Task: estimate the PET-OMat-S+D3(BJ) (machine-learned potential) result for In2YAlN4 (P1).
Answer: formation energy -0.76 eV per atom

Q: What does r2SCAN+rVV10 give for SnRe3S4Se4 (Pmm2) (remark: doubtful: it includes the strain energy of another functional's geometry)?
A: The formation energy is -0.27 eV per atom.

Q: What does r2SCAN give for Sn2CoMn (P2/m) (remark: doubtful: it includes the strain energy of another functional's geometry)?
A: The formation energy is -0.02 eV per atom.

Q: What does r2SCAN give for TaTiC (P-3m1)?
A: The formation energy is -0.69 eV per atom.

Task: estimate the PBE result for WTaCB (P-6m2).
Answer: formation energy -0.09 eV per atom

Q: What does MS2 give for CoNb4P (P4/mcc) (remark: doubtful: it includes the strain energy of another functional's geometry)?
A: The formation energy is -0.48 eV per atom.

Q: What does PBE give for Au2GePSb (Amm2) (remark: doubtful: it includes the strain energy of another functional's geometry)?
A: The formation energy is 0.21 eV per atom.

Q: What does WC give for ScInN2 (Pmn21) (remark: doubtful: it includes the strain energy of another functional's geometry)?
A: The formation energy is -0.87 eV per atom.

Q: What does MACE-MPA-0 (machine-learned potential) give for Ta3SnO6 (P63/mcm)?
A: The formation energy is -2.24 eV per atom.

Q: What does PET-OMat-S (machine-learned potential) give for CoFe3B4 (Pm)?
A: The formation energy is -0.36 eV per atom.

Task: estimate the PBE+D3(BJ) result for ReMoS4 (P-3m1).
Answer: formation energy -0.71 eV per atom

Task: estimate the SevenNet-0 (machine-learned potential) result for LiO4I (I4_1/a).
Answer: formation energy -0.69 eV per atom